DFT results

DFT-r2SCAN run on BaOs2O6 (Fm-3m, #225) finished: D_calc = 8.65 g/cc, energy relative to the most stable decomposition products = 139 meV/atom, atomisation energy per atom = 5.49 eV atom⁻¹
DFT-r2SCAN run on K3Pd4Tl4 (I-43m, #217) finished: D_calc = 7.58 g/cc, energy relative to the most stable decomposition products = -13 meV/atom, atomisation energy per atom = 2.73 eV atom⁻¹, electronic DOS g(E_F) = 0.53 per eV per atom
DFT-r2SCAN run on Co6InN3 (P4mm) finished: D_calc = 5.26 g/cc, energy relative to the most stable decomposition products = 100 meV/atom, atomisation energy per atom = 4.44 eV atom⁻¹, electronic DOS g(E_F) = 0.49 per eV per atom
DFT-r2SCAN run on Cs2KCoH6 (Fm-3m, #225) finished: D_calc = 3.79 g/cc, atomisation energy per atom = 2.37 eV atom⁻¹
DFT-r2SCAN run on ReCoCu2AuGe (C2/m, #12) finished: D_calc = 12.90 g/cc, energy relative to the most stable decomposition products = 89 meV/atom, atomisation energy per atom = 4.53 eV atom⁻¹, electronic DOS g(E_F) = 0.49 per eV per atom
r²SCAN+rVV10 run on InMo2N3 (P-6m2, #187) finished: D_calc = 8.23 g/cc, energy relative to the most stable decomposition products = -9 meV/atom, atomisation energy per atom = 5.36 eV atom⁻¹, electronic DOS g(E_F) = 0.18 per eV per atom
r²SCAN+rVV10 run on Co2B2O3Se3 (P3, #143) finished: D_calc = 4.73 g/cc, energy relative to the most stable decomposition products = 88 meV/atom, atomisation energy per atom = 5.30 eV atom⁻¹, electronic DOS g(E_F) = 0.15 per eV per atom
r²SCAN+rVV10 run on TeO2 (P2_1/c, #14) finished: D_calc = 5.70 g/cc, atomisation energy per atom = 3.81 eV atom⁻¹ [measured: TeO2 (P41212): cohesive energy = 241.8 kcal/mol; TeO2 (paratellurite, P41212): density = 5.9 g/cm³ (single crystal, 293 K)]
DFT-r2SCAN run on SiP2O7 (P2_1, #4) finished: D_calc = 3.03 g/cc, energy relative to the most stable decomposition products = 13 meV/atom, atomisation energy per atom = 5.63 eV atom⁻¹ [measured: SiP2O7 (AIII, monoclinic, P21/c): density = 3.046 g/cm³ (single crystal, X-ray density, X-ray diffraction)]
r²SCAN+rVV10 run on GeWO5 (P-1, #2) finished: D_calc = 7.71 g/cc, energy relative to the most stable decomposition products = 57 meV/atom, atomisation energy per atom = 5.91 eV atom⁻¹
r²SCAN+U+rVV10 run on VSbO4Se (P4/nmm, #129) finished: D_calc = 4.90 g/cc, energy relative to the most stable decomposition products = 347 meV/atom, electronic DOS g(E_F) = 0.10 per eV per atom
r²SCAN+rVV10 run on NaBiTc2O6 (Pmn2_1, #31) finished: D_calc = 7.46 g/cc, energy relative to the most stable decomposition products = 8 meV/atom, atomisation energy per atom = 5.08 eV atom⁻¹